Computed values

Compound, Symmetry, Case, Functional, Remark, ΔE_sub [eV]
LiNbO3-type ULiO₃, -, "substitutional Pb on the Li site, 1/8 substitution", PBEsol, -, 3.97
Mg4Pd2GaAl, P-6m2, "In substituting for Pd (next to 3 Al and 8 Mg), 1 in 8", AM05, doubtful: it includes the strain energy of another functional's geometry, 2.13